{"formula": "the reaction NH3* + F* → NH2* + HF* on Ru(0001) precovered with 5.9 N per nm²", "case": "1.02 nm² cell", "xc": "rev-vdW-DF2", "remark": "this method missed its lab check on clean surfaces' barriers", "activation barrier with respect to the separately adsorbed reactants [eV]": 1.27, "reverse barrier referenced to the products adsorbed separately [eV]": 0.54, "transition-state energy relative to that on the clean surface, both referenced to the gas phase [eV]": 0.35}
{"formula": "elementary step CCCHCHCC* + O* → CCCHCCC* + OH* on Mo(321)", "xc": "RPBE//rev-vdW-DF2", "remark": "a much lower path may exist", "activation barrier with respect to the separately adsorbed reactants [eV]": 2.46}